Calculated properties

compound & space group & system & method & result \\
\hline
InAl₂As₃ (indium aluminum arsenide) & #156 & (112̄0) surface plane, 8.2-Å-thick slab & r2SCAN & mean distance to the closest neighbouring atom 2.464 Å; geometric slab thickness excluding atomic radii 7.071 Å; shortest nearest-neighbor distance 2.415 Å \\
Mo₃Al intermetallic & #71 & (010) surface plane, 6.6-Å-thick slab & PBE & mean distance to the closest neighbouring atom 2.647 Å; geometric slab thickness excluding atomic radii 4.447 Å; shortest nearest-neighbor distance 2.598 Å \\
ordered Zr₀.₅Ti₀.₅Si₂ (010) & #38 & 5.4-Å-thick slab & PBE & mean distance to the closest neighbouring atom 2.519 Å; geometric slab thickness excluding atomic radii 3.899 Å; shortest nearest-neighbor distance 2.370 Å \\
ZnSiN₂ (112̄0) & #156 & 7.6-Å-thick slab & PBEsol & mean distance to the closest neighbouring atom 1.765 Å; geometric slab thickness excluding atomic radii 6.673 Å; shortest nearest-neighbor distance 1.638 Å \\
ordered Hf₀.₅Ti₀.₅Si (110) & #26 & 9.0-Å-thick slab & PBEsol & mean distance to the closest neighbouring atom 2.487 Å; geometric slab thickness excluding atomic radii 7.727 Å; shortest nearest-neighbor distance 2.350 Å \\
ordered NiSe₀.₅Te₀.₅ & #99 & nanosheet, 1 layer thick & PBE+D3(BJ) & mean distance to the closest neighbouring atom 2.399 Å; vertical height h between the lowest and highest atoms 3.362 Å; cell length a 3.559 Å \\
Na3PSe4 & P-421c & (100) surface, 14.7 Å film & PBE & mean distance to the closest neighbouring atom 2.515 Å; geometric slab thickness excluding atomic radii 13.97 Å; shortest nearest-neighbor distance 2.215 Å \\
WMoSi4 & Cmmm & (010) surface, 15.6 Å film & PBEsol & mean distance to the closest neighbouring atom 2.561 Å; geometric slab thickness excluding atomic radii 14.17 Å; shortest nearest-neighbor distance 2.507 Å \\